According to HISS, an O vacancy near the a-Al$_{2}$O$_{3}$/SnO(001) interface (1.7 Å into the amorphous Al2O3 from interface 1, total charge 0, reaction: the O vacancy + H2 → 2 H on its cations) (remark: one path at one site in one model; not checked against measurements) has an initial-state energy on the reaction path, measured from the bare neutral site and isolated H$_{2}$ of -0.02 eV, an apparent activation energy relative to the separated neutral site and gas-phase H$_{2}$ of 0.96 eV and a ΔE$_{FS}$ vs. neutral site + H$_{2}$(g) of -0.93 eV.
At the r2SCAN level, an unbroken Si–Si bond near the interface of SiO$_{2}$ with relaxed Si$_{0.5}$Ge$_{0.5}$(001) (0.7 Å into the Si0.5Ge0.5 from interface 2, total charge 0, reaction: Si-Si + H2 → Si-H + H-Si) (remark: one path at one site in one model; not checked against measurements) shows an initial-state energy on the reaction path, measured from the bare neutral site and isolated H$_{2}$ of 0.26 eV, an apparent activation energy relative to the separated neutral site and gas-phase H$_{2}$ of 2.25 eV and a ΔE$_{FS}$ vs. neutral site + H$_{2}$(g) of 1.16 eV.